Computed values

A phosphorus-on-oxygen substitution in monoclinic hafnium oxide in P2₁/c, monoclinic (O site with Hf coordination number 4 and average bond distance 2.20 Å, supercell moment 0 μB for charge +3, 1 μB for charge +2, metastable atomic arrangement for charge +2) was studied in HISS (remark: it has rearranged away from the named sites; one charge is never the lowest (negative U); such barriers missed their lab check, and real ones can be far lower), where its Marcus barrier height for electron trapping at the defect with charge +3 equals 0.01 eV.
Interstitial Pt in β-Si3N4 in P63/m (net spin 1 μB at charge +1 and 0 μB at charge 0) was studied in DD-r2SCAN (remark: other motions may carry the capture; the carrier changes its orbital on the way; one vibration describes it poorly; such barriers missed their lab check, and real ones can be far lower), where its Marcus barrier height for electron trapping at the defect with charge +1 equals 1.97 eV.
A substitutional yttrium atom in diamond cubic silicon in Fd3̄m, cubic (N↑ − N↓ equivalent to 1 μB at q = 0 and 0 μB at q = -1) was studied in HSE06 (remark: such barriers missed their lab check, and real ones can be far lower), where its Marcus barrier height for electron trapping at the defect with charge 0 equals 0.46 eV and its E_b (Marcus), hole capture, q = -1 equals 0.22 eV.
A molybdenum-on-gallium substitution in wurtzite gallium nitride (N↑ − N↓ equivalent to 0 μB at q = +3 and 1 μB at q = +2) was studied in DD-r2SCAN (remark: such barriers missed their lab check, and real ones can be far lower), where its Marcus barrier height for electron trapping at the defect with charge +3 equals 1.61 eV, its hole capture barrier E_b (classical, CCD, initial charge state q = +2) equals 0.06 eV and its E_b (Marcus), hole capture, q = +2 equals 0.05 eV.
Within HSE06, a manganese-on-silicon substitution in 4H-silicon carbide (Si(h) site, total magnetization 2 μ_B (q = +1) and 3 μ_B (q = 0)) (remark: such barriers missed their lab check, and real ones can be far lower) is found to have a Marcus barrier height for electron trapping at the defect with charge +1 of 1.97 eV, a hole capture barrier E_b (classical, CCD, initial charge state q = 0) of 0.44 eV and an E_b (Marcus), hole capture, q = 0 of 0.29 eV.
A nitrogen interstitial in beta-gallium oxide in C2/m, monoclinic (total magnetization (μB): 1 for q = 0, 0 for q = -1, metastable minimum for q = 0) was studied in DD-r2SCAN (remark: the carrier changes its orbital on the way; the host also self-traps holes; such barriers missed their lab check, and real ones can be far lower), where its E_b (Marcus), hole capture, q = -1 equals 0.41 eV.
The silicon self-interstitial in α-quartz silica in P3₂21, trigonal (total magnetization (μB): 0 for q = +4, 1 for q = +3, metastable minimum for q = +4) was studied in HISS (remark: one charge is never the lowest (negative U); an unsure charge correction; other motions may carry the capture; the carrier moves to other atoms on the way, and a lower barrier may exist; one vibration describes it poorly; such barriers missed their lab check, and real ones can be far lower), where its Marcus barrier height for electron trapping at the defect with charge +4 equals 1.01 eV.
Within DD-r2SCAN, Co on Ge's site in diamond-cubic Ge in Fd-3m (net spin 1 μB at charge 0 and 2 μB at charge -1) (remark: may be a broken-symmetry spin state; depends on the cell's size; such barriers missed their lab check, and real ones can be far lower) is found to have a Marcus barrier height for electron trapping at the defect with charge 0 of 2.04 eV and an E_b (Marcus), hole capture, q = -1 of 0.20 eV.
A silicon-on-zirconium substitution in monoclinic zirconia (total magnetization (μB): 1 for q = +1, 0 for q = 0, metastable minimum for q = 0) was studied in DD-r2SCAN (remark: it has rearranged away from the named sites; the carrier changes its orbital on the way; the host also self-traps holes; such barriers missed their lab check, and real ones can be far lower), where its E_b (Marcus), hole capture, q = 0 equals 0.00 eV.
A vacancy on the oxygen sublattice in zincite (zinc oxide) (N↑ − N↓ equivalent to 1 μB at q = +1 and 0 μB at q = 0) was studied in HISS (remark: one charge is never the lowest (negative U); such barriers missed their lab check, and real ones can be far lower), where its Marcus barrier height for electron trapping at the defect with charge +1 equals 0.00 eV, its hole capture barrier E_b (classical, CCD, initial charge state q = 0) equals 0.14 eV and its E_b (Marcus), hole capture, q = 0 equals 0.12 eV.
An antimony-on-aluminum substitution in alpha-alumina (N↑ − N↓ equivalent to 0 μB at q = +2 and 1 μB at q = +1) was studied in HSE06 (remark: one charge is never the lowest (negative U); such barriers missed their lab check, and real ones can be far lower), where its Marcus barrier height for electron trapping at the defect with charge +2 equals 0.45 eV, its hole capture barrier E_b (classical, CCD, initial charge state q = +1) equals 1.15 eV and its E_b (Marcus), hole capture, q = +1 equals 0.79 eV.